According to r²SCAN+D3(BJ)-ATM+SOC, Au substituting for Rh in YRhPdIn (F-43m) (1 in 8) (remark: doubtful: it includes the strain energy of another functional's geometry) has a substitution energy of 0.01 eV.
At the optB88-vdW level, Ge-site Sb (site 7 of 9) in trigonal Sn2Ge9Si (P3m1) (substitution level 1/36) (remark: doubtful: it includes the strain energy of another functional's geometry) shows a substitution energy of 0.29 eV.
At the r²SCAN+D3(BJ)-ATM level, In-site Sn in tetragonal InScLa (P4/nmm) (substitution level 1/8) shows a substitution energy of -0.83 eV.
According to DFT-LDA, Zn-site Au in monoclinic Zn2IrMg2 (C2/c) (substitution level 1/12) (remark: doubtful: it includes the strain energy of another functional's geometry) has a substitution energy of -0.27 eV.
According to r2SCAN meta-GGA, N-site P in trigonal Mn6CN2 (P-31m) (substitution level 1/6) has a substitution energy of 1.29 eV.
At the SCAN level, Ca-site Na in tetragonal Ca2TeF2 (I4/mmm) (substitution level 1/10) (remark: doubtful: it includes the strain energy of another functional's geometry) shows a substitution energy of 2.24 eV.
At the PET-OMat-S (machine-learned potential) level, Br-site Cl in monoclinic Pb2As3O6Br (P21/m) (substitution level 1/4) shows a substitution energy of -0.31 eV.
At the LAK level, Sn-site Ga in cubic SnIrNb6 (Pm-3) (substitution level 1/4) (remark: doubtful: it includes the strain energy of another functional's geometry) shows a substitution energy of -0.73 eV.
At the MACE-MPA-0 (machine-learned potential) level, Ca-site Ti in rhombohedral Ni3PtCa2 (R-3m) (substitution level 1/8) shows a substitution energy of 0.46 eV.
According to r²SCAN+SOC, Se-site P in rhombohedral ordered Hg0.5Zn0.5Se0.25Te0.75 (R3m) (substitution level 1/4) (remark: doubtful: it includes the strain energy of another functional's geometry) has a substitution energy of 1.32 eV.
At the r2SCAN meta-GGA level, Hg substituting for Li in LiSbF6 (R-3) (1 in 4) (remark: doubtful) shows a substitution energy of 5.96 eV.
According to r2SCAN meta-GGA, Pb-site Ga in orthorhombic ZrPbO3 (Imma) (substitution level 1/8) has a substitution energy of 1.79 eV.
According to DFT-LDA, As-site Bi in orthorhombic AgAsS (Pnma) (substitution level 1/8) (remark: doubtful: it includes the strain energy of another functional's geometry) has a substitution energy of 0.20 eV.
According to vdW-DF2, O-site N (site 4 of 4) in orthorhombic VSrSi2O7 (Cmcm) (substitution level 1/28) (remark: doubtful: it includes the strain energy of another functional's geometry) has a substitution energy of 3.80 eV.
At the MACE-MPA-0 (machine-learned potential) level, vanadium-site Sb in C15 V2Ta (Fd-3m) (substitution level 1/16) shows a substitution energy of 0.03 eV.
According to HSE06 hybrid DFT, Ti-site Na (6-fold site) in hexagonal TiO (P-62m) (substitution level 1/18) (remark: doubtful: it includes the strain energy of another functional's geometry) has a substitution energy of 2.25 eV.